Simulation summary

Formula  System  Functional  Remark  Result
bare W(110) surface  reaction Hf(NMe2)4 → Hf(NMe2)3* + NMe2* (Hf(NMe2)4 = tetrakis(dimethylamido)hafnium) at a full inhibitor layer of butyltrihydroxysilane (bound by Si(nBu)(OH)3 → SiC4H11O3* + ½ H2; 5.4 per nm²), less one molecule per cell,, cell footprint 1.48 nm²  r²SCAN+rVV10  not checked against measurements; from a constrained structure, not a true saddle; the inhibitors move aside, over an unknown barrier; the reference layer relaxed to a lower form  E_TS relative to the separated reactants 4.55 eV; activation barrier relative to the adsorbed state 5.17 eV; ΔE_TS, inhibited minus uninhibited surface, each at its best site 8.13 eV
amorphous HfO2 with 6.7 OH/nm²  reaction O-H* + Hf(OiPr)4 → O-Hf(OiPr)3* + iPrOH (Hf(OiPr)4 = tetraisopropoxohafnium) at a full inhibitor layer of bis(dimethylamino)dimethylsilane (bound by SiMe2(NMe2)2 + H* → SiC4H12N* + C2H7N; 1.7 per nm²), supercell area 1.19 nm², p_gas = 10 Pa  transition-state theory on ωB97M-V//r²SCAN+rVV10  not checked against measurements; a surface atom is drawn up, over an unknown barrier; crowded by its periodic images; from a constrained structure, not a true saddle; one patch of a glass that a learned potential made; the top may be a constrained point on the way into the layer; with estimated vibrations  lg(r_net / s⁻¹) per site, competing pathways excluded, T = 150 °C -8.0; lg(r_net / s⁻¹) per site, competing pathways excluded, T = 250 °C -7.4; lg(r_net / s⁻¹) per site, competing pathways excluded, T = 350 °C -7.0
amorphous SiO2 with 4.1 OH/nm²  H2O adsorbed on a full inhibitor layer of butyltrihydroxysilane (bound by Si(nBu)(OH)3 + H* → SiC4H11O2* + H2O; 2.8 per nm²), cell footprint 1.45 nm²  transition-state theory on optB88-vdW//r²SCAN+rVV10  r2SCAN+rVV10 missed its lab check on layers' densities and losses; one patch of a glass that a learned potential made; the slab has a lower form  Arrhenius desorption activation energy of the intact molecule at 250 °C 0.78 eV; log10 of the first-order rate constant for molecular desorption in s⁻¹ at 150 °C 6.7; log10 of the first-order rate constant for molecular desorption in s⁻¹ at 250 °C 8.5; log10 of the first-order rate constant for molecular desorption in s⁻¹ at 350 °C 9.7; log10 of the first-order rate constant for molecular desorption in s⁻¹ at 450 °C 10.5
bare Mo(110) surface  reaction Ru(cymene)(chd) → C16H21Ru* + H* (by C-H scission; Ru(cymene)(chd) = (1,3-cyclohexadiene)(p-cymene)ruthenium), cell footprint 1.12 nm²  RPBE//r²SCAN+rVV10  not checked against measurements  E(adsorbed products) − E(separated reactants) 0.25 eV
bare Pt(111) surface  reaction MoCl5 → MoCl4* + Cl* at a full inhibitor layer of butylphosphonic acid (bound by BuPO3H2 → PC4H10O3* + ½ H2; 4.8 per nm²), supercell area 1.67 nm², p_gas = 10 Pa  transition-state theory on optB88-vdW//r²SCAN+rVV10  not checked against measurements; from a constrained structure, not a true saddle; the inhibitors move aside, over an unknown barrier; the top may be a constrained point on the way into the layer; with estimated vibrations  log10 of the first-order rate constant for reaction of the adsorbed species, in s⁻¹, at 400 °C -6.4
amorphous Al2O3 with 7.2 OH per nm²  reaction O-H* + InCp → O-In* + CpH (InCp = (cyclopentadienyl)indium) at a full inhibitor layer of (dimethylamino)trimethylsilane (bound by SiMe3(NMe2) + H* → SiC3H9* + C2H7N; 2.7 per nm²), 1.11 nm² cell  ωB97M-V//r²SCAN+rVV10  not checked against measurements; one patch of a glass that a learned potential made; the slab has a lower form  E_TS relative to the separated reactants 0.31 eV; activation barrier relative to the adsorbed state 1.04 eV; ΔE_TS, inhibited minus uninhibited surface, each at its best site 0.25 eV; E(adsorbed products) − E(separated reactants) -0.90 eV; reaction energy to the fully separated products, referenced to the separated reactants -0.37 eV
(0001)-oriented β-Si3N4 surface exposing 6.0 Si-H sites/nm² and 6.0 NH sites/nm²  reaction Si-H* + MoF6 → Si-F* + MoHF5, cell footprint 1.50 nm²  r²SCAN+rVV10  not checked against measurements  E(adsorbed products) − E(separated reactants) -0.80 eV; reaction energy to the fully separated products, referenced to the separated reactants -0.32 eV; desorption energy E_des of the gas-phase product 0.48 eV
bare Ru(0001) surface  reaction HfCl4 → HfCl3* + Cl* at a full inhibitor layer of 1,3-diisopropylimidazol-2-ylidene (bound by IiPr → C9H15N2* + ½ H2; 1.9 per nm²), less one molecule per cell,, cell footprint 1.57 nm²  r²SCAN+rVV10  -  Hf–Cl distance between the reacting atoms in the transition state 3.73 angstrom; Hf–Ru distance between the reacting atoms in the transition state 3.32 angstrom; Cl–Ru distance between the reacting atoms in the transition state 2.87 angstrom
amorphous MoO3 with 4.1 OH/nm² (model of the native oxide on Mo)  reaction O-H* + Ru(EtCp)(dmpd) → O-Ru(dmpd)* + EtCpH (Ru(EtCp)(dmpd) = (2,4-dimethylpentadienyl)(ethylcyclopentadienyl)ruthenium), cell footprint 1.46 nm²  optB88-vdW//r²SCAN+rVV10  not checked against measurements; one patch of a glass that a learned potential made  E(adsorbed products) − E(separated reactants) -1.14 eV; reaction energy to the fully separated products, referenced to the separated reactants -0.07 eV; desorption energy E_des of the gas-phase product 1.07 eV
GaN(0001) with a mixed 3:1 OH:H2O termination, one group on every top Ga atom  reaction O-H* + RuO4 → O-RuO3(OH)*, cell footprint 1.05 nm²  r²SCAN+rVV10  other bonds change too; the polar slab has an unscreened field; the slab has a lower form  QTAIM charge of the reacting Ru atom at the transition state 2.47 e
clean (100) surface of TiN  reaction [C4H4N]* + MoO2Cl2 → Cl* + [C4H4N]MoO2Cl* at a full inhibitor layer of pyrrole (bound by pyrrole → C4H4N* + ½ H2; 3.9 per nm²), less one molecule per cell,, cell footprint 1.78 nm²  r²SCAN+rVV10  not checked against measurements; in the adsorbed product the ligand only bridges to the surface  E(adsorbed products) − E(separated reactants) -3.80 eV
amorphous WO3 with 4.1 OH per nm² (a model of tungsten's native oxide), carrying the product of O-H* + RuCp2 → O-Ru(C5H5)* + CpH  reaction Ru(C5H5)* + H2 → RuH* + CpH, 1.46 nm² cell, gas at 10 Pa  transition-state theory on optB88-vdW//r²SCAN+rVV10  not checked against measurements; one patch of a glass that a learned potential made; the precursor's own reaction is doubtful; the product can fall back, so it assumes a further step that takes 1 s; with estimated vibrations  lg(r_net / s⁻¹) per site, competing pathways excluded, T = 150 °C -14.0; lg(r_net / s⁻¹) per site, competing pathways excluded, T = 250 °C -13.5; lg(r_net / s⁻¹) per site, competing pathways excluded, T = 350 °C -13.2; lg(r_net / s⁻¹) per site, competing pathways excluded, T = 450 °C -13.0